Computed values

Crystal & Space group & System & Functional & Remark & ε(0) & experimental value \\
\hline
LiTiRhSn & F-43m & - & GGA-PBEsol & - & 32.8 & - \\
Be2Cd2SeTe3 & Amm2 & - & GGA-PBEsol & doubtful & 10.9 & - \\
Ca3NF3 & Pm-3m, No. 221 & - & DFT-LDA & - & 11.3 & - \\
CsAuCl6 & R-3, No. 148 & - & r2SCAN+D3(BJ)-ATM & - & 5.9 & - \\
KCuC2 & P4/mmm & - & r2SCAN meta-GGA & - & 6.2 & - \\
GaNbO4 & Pnc2 & - & GGA-PBEsol & - & 26.6 & - \\
Cs2SeI4 & I4/mmm, No. 139 & biaxially strained by -1.2% in the (001) plane & GGA-PBEsol & - & 7.4 & - \\
BaSrCdTeO6 & Cm & - & r2SCAN meta-GGA & - & 20.5 & - \\
Ca3SeO6 & R-3, No. 148 & - & GGA-PBEsol & - & 15.4 & - \\
Sr2Ag2MgO2Se2 & I4/mmm, No. 139 & - & r2SCAN meta-GGA & - & 16.9 & - \\
Cu2GaBTe3Se & P1, No. 1 & - & GGA-PBEsol & doubtful & 14.3 & - \\
Sr2Ga2Al2TeS7 & Cm, No. 8 & - & r2SCAN meta-GGA & - & 9.3 & - \\
K2NaNbO4 & I-4, No. 82 & - & GGA-PBEsol & - & 6.4 & - \\
cubic double perovskite Sr2AlTaO6 & - & - & r2SCAN meta-GGA & - & 23.2 & static permittivity 12 \\
Mg4CdZnO6 & Pm & - & GGA-PBEsol & - & 5.9 & - \\
Na3AlP2 & Ibam, No. 72 & - & GGA-PBEsol & - & 16.9 & - \\